{"compound": "InGa3As4", "space_group": "R3m", "method": "TPSS", "remark": "doubtful: the gap is so narrow that the bands may be crossed or inverted", "calculated Eg^dir [eV]": 0.064, "measured": "In0.25Ga0.75As (alloy, F-43m): band gap 1.18 eV (film, strained on GaAs, optical measurement)"}
{"compound": "C4O6", "space_group": "P21/c, monoclinic", "system": "at 8 GPa", "method": "DFT-LDA", "calculated Eg^dir [eV]": 3.545}
{"compound": "MgZn2P2", "space_group": "P-3m1, trigonal", "method": "GW (G0W0 from HSE06)", "calculated Eg^dir [eV]": 2.374}
{"compound": "Zr3S3SeTe2", "space_group": "Cm, monoclinic", "system": "biaxially strained by +3% in the (001) plane, cell otherwise fixed", "method": "HSE06+D3(BJ)", "calculated Eg^dir [eV]": 1.149}